Computed values

Crystal & Symmetry & System & Method & Remark & Result \\
\hline
YCoBN & P4/nmm & neutral antisite Co on the Y sublattice, 32-site supercell & r2SCAN & - & density of states within about 0.4 eV of the Fermi level 0.351 states/eV per atom; spin polarisation near the Fermi level -39.33 %; net spin moment of the cell 4.034 μB; largest spin moment on one atom 2.186 μB \\
Hf₂ZnIn & P4/mmm & (110)-oriented surface, film thickness 10.7 Å & r2SCAN+SOC & doubtful: it includes the strain energy of another functional's geometry & surface energy 1.58 J/m2 \\